DFT results

- wurtzite GaN (P63mc, hexagonal), complex formed by a scandium dopant on a gallium site and a calcium dopant on a gallium site (ScGa–CaGa), charge 0, spin 1/2, about C1 symmetry, nucleus: N with 4 Ga at 1.92 to 1.96 Å, 2.88 Å from the atom with the most spin: HSE ¹⁴N HFC principal value A_ii (lowest in magnitude) 0.61 MHz, ¹⁴N HFC principal value A_ii (second largest in magnitude) 0.62 MHz, ¹⁴N hyperfine A-tensor eigenvalue with the largest absolute value 10.8 MHz, part of the ¹⁴N hyperfine constant a_iso due to core-electron spin polarization -3.33 MHz
- wurtzite AlN (P63mc, hexagonal), complex formed by a hydrogen interstitial and a calcium dopant on an aluminum site (H_i–Ca_Al), charge -1, spin 1/2, about Cs symmetry, nucleus: N with 3 Al at 1.82 to 1.85 Å and 1 Ca at 2.21 Å, 2.13 Å from the atom with the most spin, mean of 2 alike: HSE (remark: this charge is never the stable one) ¹⁴N HFC principal value A_ii (lowest in magnitude) 11.4 MHz, ¹⁴N HFC principal value A_ii (second largest in magnitude) 11.4 MHz, ¹⁴N hyperfine A-tensor eigenvalue with the largest absolute value 29.4 MHz, part of the ¹⁴N hyperfine constant a_iso due to core-electron spin polarization -5.71 MHz